crystal & symmetry & theory & result \\
\hline
NbRuB$_3$ & No. 63 & DFT-r2SCAN & resistivity times mean free path along worst axis 28.8 ×10⁻¹⁶ Ω m² \\
SrAuSn$_3$ & No. 65 & DFT-r2SCAN & resistivity times mean free path along worst axis 54.9 ×10⁻¹⁶ Ω m² \\
LaIrGeSi & No. 63 & DFT-r2SCAN & resistivity times mean free path along worst axis 38.6 ×10⁻¹⁶ Ω m² \\
LaPtP & No. 109 & DFT-r2SCAN & resistivity times mean free path along worst axis 59.5 ×10⁻¹⁶ Ω m² \\
Sr$_2$Ag$_3$In$_4$Al & No. 115 & DFT-r2SCAN & resistivity times mean free path along worst axis 24.1 ×10⁻¹⁶ Ω m² \\
Sr$_8$Ag$_2$N & No. 12 & r2SCAN+rVV10 & resistivity times mean free path along worst axis 71.6 ×10⁻¹⁶ Ω m²; spin polarisation of current -18 % \\
LaNiAl3 & Pnma & DFT-r2SCAN & resistivity times mean free path along worst axis 43.2 ×10⁻¹⁶ Ω m² \\
HfTa$_2$Ga$_2$ & No. 127 & DFT-r2SCAN & resistivity times mean free path along worst axis 22.9 ×10⁻¹⁶ Ω m² \\
Sc3CoAl5 & Amm2 & DFT-r2SCAN & resistivity times mean free path along worst axis 33.8 ×10⁻¹⁶ Ω m² \\
Ba$_5$AgZn$_2$ & No. 140 & DFT-r2SCAN & resistivity times mean free path along worst axis 47.5 ×10⁻¹⁶ Ω m²; spin polarisation of current -7 % \\
Mg$_2$Ni$_2$AgZn$_5$ & No. 127 & DFT-r2SCAN & resistivity times mean free path along worst axis 13.0 ×10⁻¹⁶ Ω m² \\
Mg$_3$Rh$_2$IrSn$_3$ & No. 189 & DFT-r2SCAN & resistivity times mean free path along worst axis 21.0 ×10⁻¹⁶ Ω m² \\
VNiRhGa & No. 119 & DFT-r2SCAN & resistivity times mean free path along worst axis 29.8 ×10⁻¹⁶ Ω m²; spin polarisation of current 63 % \\
ordered ZrGe$_{0.25}$Si$_{0.75}$ & No. 6 & DFT-r2SCAN & resistivity times mean free path along worst axis 39.4 ×10⁻¹⁶ Ω m² \\
Ag$_6$TcF$_{12}$ & No. 148 & DFT-r2SCAN & resistivity times mean free path along worst axis 105 ×10⁻¹⁶ Ω m²; spin polarisation of current 100 % \\
Pd5SbSe & P4/mmm & DFT-r2SCAN & resistivity times mean free path along worst axis 15.6 ×10⁻¹⁶ Ω m² \\